| compound | space group | system | functional | remark | r2SCAN activation energy for dissociation of adsorbed H₂ [eV] | ETS(H₂ dissociation, r²SCAN) [eV] | r2SCAN energy of H₂ fragments coadsorbed on neighboring sites [eV] |
|---|---|---|---|---|---|---|---|
| cubic O1 Ti3 Zn1 | Pm3̄m, no. 221 | (100) surface plane | r²SCAN | on the Ti2O side of (100), next to Ti | 0.28 | -0.13 | -1.47 |